r²SCAN run on amorphous indium gallium zinc oxide with an atomic ratio of In:Ga:Zn = 1:1:2, O atom (bonded to 1 In and 2 Ga; 2.69 Å from the defect) at an O vacancy (charge +2; the missing O was bonded to 2 Ga and 1 Zn; nearest metals Ga at 1.7 Å, Zn at 1.9 Å, Ga at 1.9 Å, Zn at 3.3 Å and In at 3.3 Å) (remark: such values missed their lab check; a learned potential made the glass; the structure isn't a minimum in HSE06; includes a lasting rearrangement of the glass) finished: ¹⁷O quadrupolar coupling constant C_Q = 6.18 MHz, asymmetry parameter of the nuclear quadrupole interaction = 0.28